Calculated properties

triclinic NbBiO4, nitrogen in an interstitial position; the study of a defect (r2SCAN, against HSE06's band edges); defect's formation energy in mid-gap, under the growth that favours it: 4.50 eV; interstitial's formation energy in mid-gap, from its element: 3.47 eV
LaP7 (space group P21/c), C on P's site; the study of a defect (r2SCAN, against HSE06's band edges); defect's formation energy in mid-gap, under the growth that favours it: 1.69 eV
SiP2O7 (space group P63/m), interstitial O; the study of a defect (r2SCAN, against HSE06's band edges); defect's formation energy in mid-gap, under the growth that favours it: 3.31 eV; interstitial's formation energy in mid-gap, from its element: 2.21 eV
yttrium scandium oxide YSc3O6 (space group #11), magnesium in an interstitial position; the study of a defect (r2SCAN, against HSE06's band edges); defect's formation energy in mid-gap, under the growth that favours it: -1.11 eV; interstitial's formation energy in mid-gap, from its element: -1.11 eV
Ag3Ge5P6 (space group I-43m), interstitial Fe; the study of a defect (r2SCAN, against HSE06's band edges); defect's formation energy in mid-gap, under the growth that favours it: 2.61 eV; interstitial's formation energy in mid-gap, from its element: 1.34 eV
Y3Si6N11 (space group #100), silver in an interstitial position; the study of a defect (r2SCAN, against HSE06's band edges); defect's formation energy in mid-gap, under the growth that favours it: 1.94 eV; interstitial's formation energy in mid-gap, from its element: 1.94 eV
CaTa4O11 (space group P6322), interstitial H; the study of a defect (r2SCAN, against HSE06's band edges); defect's formation energy in mid-gap, under the growth that favours it: 0.13 eV
lutetium molybdenum oxide Lu2Mo4O15 (space group #14), nitrogen in an interstitial position; the study of a defect (r2SCAN, against HSE06's band edges); defect's formation energy in mid-gap, under the growth that favours it: 4.22 eV; interstitial's formation energy in mid-gap, from its element: 3.19 eV
SnBe2SiAs4 (space group #82), zirconium at the tin position; the study of a defect (r2SCAN, against HSE06's band edges); defect's formation energy in mid-gap, under the growth that favours it: 1.72 eV; defect's formation energy in mid-gap on its cheapest site, under the growth that favours it: 1.72 eV
scandium gallium oxide Sc3Ga5O12 (space group #230), mercury at the gallium position; the study of a defect (r2SCAN, against HSE06's band edges, with one trapped carrier's self-interaction removed); defect's formation energy in mid-gap, under the growth that favours it: 2.51 eV; defect's formation energy in mid-gap on its cheapest site, under the growth that favours it: 2.26 eV
Ga4GeSb2Se (space group #121), chlorine in an interstitial position; the study of a defect (r2SCAN, against HSE06's band edges); defect's formation energy in mid-gap, under the growth that favours it: 2.70 eV; interstitial's formation energy in mid-gap, from its element: 0.89 eV
Bi12GeO20 (space group #197), aluminum in an interstitial position; the study of a defect (r2SCAN, against HSE06's band edges); defect's formation energy in mid-gap, under the growth that favours it: 2.36 eV; interstitial's formation energy in mid-gap, from its element: -2.72 eV
Ag2CuAsO4 (space group P1), Pd on Ag's site; the study of a defect (r2SCAN, against HSE06's band edges); defect's formation energy in mid-gap, under the growth that favours it: 0.93 eV
MgSr3Si2O8 (space group #15), gold in an interstitial position; the study of a defect (r2SCAN, against HSE06's band edges); defect's formation energy in mid-gap, under the growth that favours it: 4.38 eV; mid-gap cost of interstitial Au from its element: 4.38 eV
rhombohedral perovskite AlLaO3, sodium in an interstitial position; the study of a defect (r2SCAN, against HSE06's band edges, with one trapped carrier's self-interaction removed); defect's formation energy in mid-gap, under the growth that favours it: 4.38 eV; interstitial's formation energy in mid-gap, from its element: 4.38 eV
CdIn4As4Se (space group R3m), interstitial Mg; the study of a defect (r2SCAN+rVV10, against HSE06's band edges); defect's formation energy in mid-gap, under the growth that favours it: 0.70 eV; interstitial's formation energy in mid-gap, from its element: -0.79 eV